formula; system; theory; remark; modification-induced vacuum level shift, measured against the potential deep inside the slab [eV]
restructured a-InGaZnO4 with OH groups after adsorption of 0.9 HF molecules per nm²; 1.16 nm^2 surface supercell; rev-vdW-DF2//r2SCAN+rVV10; one patch of a glass that a learned potential made; 0.11
initially clean anatase TiO2(101) after adsorption of 1.7 HF/nm²; 1.16 nm^2 surface supercell; rev-vdW-DF2//r2SCAN+rVV10; -; 0.06
HF-covered InP(110) (0.7 HF/nm², initially bare); 1.47 nm^2 surface supercell; rev-vdW-DF2//r2SCAN+rVV10; r2SCAN+rVV10 missed its lab check on level shifts; 0.26
H-covered AlN(10-10) at a coverage of 4.3 H atoms/nm², starting from the clean surface; 0.93 nm^2 surface supercell; r2SCAN+rVV10; -; 0.42
initially clean monoclinic HfO2(-111) with 6.9 HBr per nm² adsorbed; 1.31 nm^2 surface supercell; r2SCAN+rVV10; a rebuilt layer, which a real surface needn't reach; 1.22
partially F-substituted Si(100)-(2×1):Cl (one Cl per dimer atom, 3.4 Cl nm⁻² exchanged for F); 1.18 nm^2 surface supercell; rev-vdW-DF2//r2SCAN+rVV10; r2SCAN+rVV10 missed its lab check on level shifts; 0.23
initially bare Ge(100), with buckled dimers (p(2×2)), after adsorbing 12.5 N per nm²; 1.28 nm² cell; HSE06//r2SCAN+rVV10; "a rebuilt layer, which a real surface needn't reach; r2SCAN+rVV10 missed its lab check on level shifts"; 0.18
a rearranged form of fluorinated β-Ga2O3(010), with terminal F and bridging F, after replacing 1.5 O per nm² by 2 F each; 1.37 nm² cell; RPBE//r2SCAN+rVV10; -; -0.24
hydroxylated bixbyite In2O3(111), with 3.4 bridging OH per nm², after adsorbing 1.1 HF per nm²; 1.78 nm² cell; RPBE//r2SCAN+rVV10; a rebuilt layer, which a real surface needn't reach; 0.60
(10-10) face of β-Si3N4, initially adsorbate-free, following HF uptake of 4.5 molecules/nm²; 1.32 nm^2 surface supercell; HSE06//r2SCAN+rVV10; a rebuilt layer, which a real surface needn't reach; -0.33
structurally rearranged fluorine-bearing amorphous Al2O3 that has adsorbed 0.9 HF molecules per square nanometer; 1.11 nm^2 surface supercell; HSE06//r2SCAN+rVV10; "a rebuilt layer, which a real surface needn't reach; one patch of a glass that a learned potential made"; 0.04
MoS2 monolayer with F on 1.4 S sites per nm²; 1.40 nm^2 surface supercell; HSE06//r2SCAN+rVV10; -; 0.08
α-quartz SiO2(0001) with an initial geminal silanol density of 9.7 OH nm⁻², following HF adsorption at 2.8 nm⁻²; 1.44 nm^2 surface supercell; r2SCAN+rVV10; -; -0.05
initially bare Si0.5Ge0.5(100), with buckled dimers (p(2×2)), after adsorbing 9.8 Br per nm²; 1.23 nm^2 surface supercell; RPBE//r2SCAN+rVV10; "a rebuilt layer, which a real surface needn't reach; one random arrangement of the alloy; r2SCAN+rVV10 missed its lab check on level shifts"; 0.19
SnO2(110) (rutile, initially clean) following 1:2 O-to-Cl exchange of 7.0 O/nm²; 1.29 nm^2 surface supercell; HSE06//r2SCAN+rVV10; "a rebuilt layer, which a real surface needn't reach; sensitive to the slab's thickness"; 0.66
HF/Y2O3(111) (bixbyite phase, coverage 4.6 nm⁻², clean starting surface); 1.94 nm^2 surface supercell; rev-vdW-DF2//r2SCAN+rVV10; a rebuilt layer, which a real surface needn't reach; -1.35
4H-SiC(0001) slab with each top Si singly terminated by OH, after one-for-one replacement of OH with F to a coverage of 3.1 F/nm²; 0.98 nm^2 surface supercell; rev-vdW-DF2//r2SCAN+rVV10; "on the hexagonally stacked one of this polytype's two terraces; r2SCAN+rVV10 missed its lab check on level shifts; the starting surface has a lower form"; 0.47